{"formula": "stishovite (SiO2)", "sg": "P4_2/mnm", "case": "(110) slab, 8.8 Å thin film", "experimental value": "SiO2 (amorphous): ionisation energy 9.4 eV", "xc": "PBE+D3(BJ)", "ionisation energy [eV]": 7.5}
{"formula": "PbCdTe2 (11-20)", "sg": "R-3m", "case": "6.6 Å thin film", "xc": "PBE", "remark": "doubtful: the gap is so narrow that the bands may be crossed or inverted", "calculated direct gap E_g,dir [eV]": 0.180}